monoclinic Ni2VPO7 (#8), ↑↑ spin arrangement | PBEsol+U | net spin moment: 0.36 μB per atom
chalcopyrite CuAlS2 | PBEsol | absorption edge at α = 10 μm⁻¹: 2.964 eV | optical reflectivity at a wavelength of 589 nm: 24.87 % | refractive index at 589 nm: 2.986 | extinction coefficient at 589 nm: 0.094 | refractive index at 193 nm: 3.068 | extinction coefficient at 193 nm: 1.737; vs lab value: refractive index = 2.4 (chalcopyrite)
tetragonal FeNi2Ga (#123) | MS-PBEl | average DOS within approximately ±0.2 eV of the Fermi level: 0.515 states/eV per atom | ⟨v_F⟩: 2.771 10⁵ m/s | spin polarisation in the vicinity of the Fermi level: -41.49 % | highest spin magnetic moment among all atomic sites: 2.626 μB
NbMoIr2Co4 (Amm2) | SevenNet-0 (machine-learned potential) | wavenumber of the lowest-lying optical phonon at the Brillouin zone centre (negative if imaginary): 53.56 cm-1
CaCo2Ge2 (I4/mmm) | HSE06 | calculated band gap E_g: 0.00 eV
orthorhombic Fe2Au5Si (#55) | PBEsol (remark: not the ground state) | net spin moment: 0.72 μB per atom
tetragonal Sr2Ti2O5 (#123) | HSE12s | c33: 173.2 GPa | c44: 41.45 GPa | Poisson's ratio (Voigt–Reuss–Hill average): 0.293 | longitudinal wave velocity of the polycrystalline aggregate: 7.035 km/s | polycrystalline shear wave velocity: 3.807 km/s | Debye characteristic temperature from elastic data: 541.0 K
rhombohedral Ge2Sn9C5 (#160) | PET-OMAD-S (machine-learned potential) | formation energy: 0.74 eV atom⁻¹
CrPdNi6 (P4/mmm) | r²SCAN | net spin moment: 0.35 μB per atom
NbRhCu2Ni2 (Imm2) | HISS | mean atomic volume: 12.2 A^3/atom
trigonal KMnBiCl6 (#149) | r²SCAN | mean atomic volume: 30.4 A^3/atom
orthorhombic IrB2 (#59), P = 5 GPa | r²SCAN | mean atomic volume: 9.4 A^3/atom
cubic YC (#216) | HISS+SOC | average DOS within approximately ±0.2 eV of the Fermi level: 0.918 states/eV per atom | ⟨v_F⟩: 3.861 10⁵ m/s | total energy with respect to the Cmcm structure: 709.4 meV per atom
KGaOSe (Pmm2) | SevenNet-0 (machine-learned potential) (remark: without LO-TO splitting) | top zone-centre optical mode: 395 cm-1
cubic V7Ni (#229) | PBEsol | Poisson's ratio (Voigt–Reuss–Hill average): 0.381 | longitudinal wave velocity of the polycrystalline aggregate: 6.323 km/s | polycrystalline shear wave velocity: 2.774 km/s | Debye characteristic temperature from elastic data: 401.6 K
monoclinic In3GaAs3P (#8) | PET-MAD-S 1.6+D3(BJ) (machine-learned potential) | mean atomic volume: 25.9 A^3/atom